Computed values

Task: estimate the r²SCAN+rVV10 with HSE06 band edges result for Pmmn Ag3Sn(021) on Fm-3m Ba2MgWO6(111) (remark: this method failed a lab check: a barrier's change between two metals on one substrate).
Answer: n-type Schottky barrier height 1.45 eV and p-type Schottky barrier height 2.84 eV

Q: What does r²SCAN+rVV10 with HSE06 band edges give for Fm-3m Co2FeAl(110) on Pm-3m SrTiO3(110) (remark: this method failed a lab check: a barrier's change between two metals on one substrate)?
A: The n-type Schottky barrier height is 0.20 eV and the p-type Schottky barrier height is 3.14 eV.

Task: estimate the r²SCAN+rVV10 with HSE06 band edges result for YZn(111) on a SmSI(0001) substrate (remark: this method failed a lab check: a barrier's change between two metals on one substrate; 4f levels left out).
Answer: n-type Schottky barrier height 0.33 eV and p-type Schottky barrier height 2.85 eV

Task: estimate the r²SCAN with HSE06 band edges result for Ti5Sn3 on GaN(0001) (remark: this method failed its lab check).
Answer: n-type Schottky barrier height 0.19 eV and p-type Schottky barrier height 2.96 eV

Task: estimate the r²SCAN with HSE06 band edges result for the interface between PdIn and aluminum arsenide (001) (remark: this method failed a lab check: a barrier's change between two contacts on one III–V crystal; this method failed a lab check: a barrier's change between two nitrides or other such compounds on Si or Ge).
Answer: n-type Schottky barrier height 0.94 eV and p-type Schottky barrier height 1.05 eV

Q: What does r²SCAN+rVV10 with HSE06 band edges give for Gd2BiO2(103) on a SrGd2O4(001) substrate (remark: this method failed a lab check: a barrier's change between two metals on one substrate; 4f levels left out)?
A: The n-type Schottky barrier height is 1.67 eV and the p-type Schottky barrier height is 3.41 eV.

Q: What does r²SCAN with HSE06 band edges give for the interface between trimolybdenum silicide and silicon(001), with Se segregation (remark: this method failed its lab check)?
A: The n-type Schottky barrier height is 0.42 eV and the p-type Schottky barrier height is 0.70 eV.

Q: What does r²SCAN with HSE06 band edges give for the interface between Zr2Ni and silicon(001) (remark: this method failed its lab check)?
A: The n-type Schottky barrier height is 0.31 eV and the p-type Schottky barrier height is 0.81 eV.

Q: What does r²SCAN with HSE06 band edges give for the interface between AuGa and aluminum phosphide (110) (remark: this method failed its lab check)?
A: The n-type Schottky barrier height is 1.01 eV and the p-type Schottky barrier height is 1.24 eV.

Task: estimate the r²SCAN with HSE06 band edges result for the interface between platinum ditelluride and gallium nitride (0001) (remark: this method failed its lab check).
Answer: n-type Schottky barrier height 0.36 eV and p-type Schottky barrier height 2.80 eV

Task: estimate the r²SCAN with HSE06 band edges result for WIr on ZnO(0001) (remark: this method failed its lab check).
Answer: n-type Schottky barrier height -0.47 eV and p-type Schottky barrier height 2.97 eV

Task: estimate the r²SCAN with hybrid band edges result for Si3Ge with an a-La0.9Si0.1O1.55 overlayer (remark: a learned potential made the glass; this method failed its lab check).
Answer: electron barrier height 2.328 eV and hole barrier height 2.198 eV

Task: estimate the r²SCAN with HSE06 band edges result for TiSb2 on 4H-SiC(0001) (remark: this method failed its lab check).
Answer: n-type Schottky barrier height 1.25 eV and p-type Schottky barrier height 1.89 eV

Task: estimate the r²SCAN+rVV10 with HSE06 band edges result for trititanium aluminide (10-10) on a zinc telluride (110) substrate (remark: this method failed a lab check: a barrier's change between two metals on one substrate).
Answer: n-type Schottky barrier height 0.82 eV and p-type Schottky barrier height 1.21 eV

Q: What does r²SCAN+rVV10 with HSE06 band edges give for iridium monosilicide (011) on a germanium monosulfide (100) substrate (remark: this method failed a lab check: a barrier's change between two metals on one substrate)?
A: The n-type Schottky barrier height is 0.91 eV and the p-type Schottky barrier height is 0.78 eV.

Task: estimate the r²SCAN+rVV10 with HSE06 band edges result for yttrium monosilicide (010) on a scandium borate (10-11) substrate (remark: this method failed a lab check: a barrier's change between two metals on one substrate).
Answer: n-type Schottky barrier height 1.26 eV and p-type Schottky barrier height 5.05 eV